An O atom (bonded to 2 In and 2 Zn; 2.74 Å from the defect) at interstitial H (charge -1; as H on metal; nearest metals In at 1.8 Å, In at 2.1 Å, Zn at 2.2 Å, Zn at 2.4 Å and Zn at 3.2 Å) in amorphous In-Ga-Zn oxide (In:Ga:Zn = 1:1:4) was studied in r²SCAN (remark: such values missed their lab check; a learned potential made the glass; usually not the lowest form at this charge; the sign means little, as η is near 1), where its oxygen-17 quadrupolar coupling C_Q equals -1.38 MHz and its EFG asymmetry parameter η equals 1.